Computed values

formula & method & remark & formation energy when neutral (Mo-rich, with P from black P) [eV] & formation energy when neutral (S-rich, with P from black P) [eV] \\
\hline
V_S–P_S vacancy–substitution complex, coplanar, in isolated monolayer 2H-MoS2 & r²SCAN+rVV10 & a lower bound, as the guest's own compounds aren't counted; not checked against measurements & 2.13 & 4.90 \\